First-principles data

We ran optB88-vdW on Pd₅Ag₂Te [I4mm] (under uniaxial strain of +1.2% in the [001] direction) and found that its density of states within about 0.2 eV of the Fermi level is 0.481 states/eV per atom.
When Zn5S2Se2Te [P-1] is calculated with OFR2, the density of states within about 0.2 eV of the Fermi level is 0.105 states/eV per atom.
When PtPd₅As [P4/mmm] (+1.5% biaxial strain in (001), no Poisson relaxation) is calculated with TM, the density of states within about 0.2 eV of the Fermi level is 0.682 states/eV per atom, the energy relative to the unstrained cell is 8.536 meV/atom and the mean in-plane stress, positive in tension is 5.827 GPa.
We ran DFT-HSE06 on Sr₂PdAl [R3m] and found that its density of states within about 0.2 eV of the Fermi level is 0.681 states/eV per atom, its mean Fermi velocity is 4.938 10⁵ m/s, its shear modulus (Hill average) is 5.25 GPa, its Young's modulus (Hill average) is 14.61 GPa, its elastic constant C11 is 38.16 GPa and its elastic constant C12 is 28.94 GPa.
When Ni3Fe (Pm-3m) is measured, the ordered moment is 3 μB (for Fe, ordered alloy, approximate value, neutron scattering). We ran r²SCAN+rVV10 on L12 Ni₃Fe and found that its density of states within about 0.2 eV of the Fermi level is 0.584 states/eV per atom, its mean Fermi velocity is 3.921 10⁵ m/s, its spin polarisation near the Fermi level is -55.46 % and its largest spin moment on one atom is 3.200 μB.
We ran DFT-HSE06 on Pd₅PbP [P4/mmm] and found that its density of states within about 0.2 eV of the Fermi level is 0.299 states/eV per atom.
When PtCo₂Cu₂Al₅ [C2/m] is calculated with DFT-PBEsol, the density of states within about 0.2 eV of the Fermi level is 0.381 states/eV per atom.
We ran SCAN+rVV10 on NiAgPd₂Au₂ [P3m1] and found that its density of states within about 0.2 eV of the Fermi level is 0.792 states/eV per atom and its largest spin moment on one atom is 0.690 μB.
When Pt₇Al [Fm-3m] is calculated with DFT-HSE06 (remark: doubtful), the density of states within about 0.2 eV of the Fermi level is 0.856 states/eV per atom.
We ran OFR2 on WFe₆Ir [P4/mmm] and found that its density of states within about 0.2 eV of the Fermi level is 0.794 states/eV per atom, its spin polarisation near the Fermi level is -2.53 % and its largest spin moment on one atom is 2.698 μB.
When Ti2PdNi3Al2 [P3m1] (+2% uniaxial strain along [1-100], other dimensions held) is calculated with DFT-PBEsol, the density of states within about 0.2 eV of the Fermi level is 0.723 states/eV per atom, the energy relative to the unstrained cell is 4.225 meV/atom and the uniaxial stress, positive in tension is 5.094 GPa.
We ran LAK on BaYSb [I4/mmm] (same cell size and shape as BaYBi) and found that its density of states within about 0.2 eV of the Fermi level is 1.293 states/eV per atom.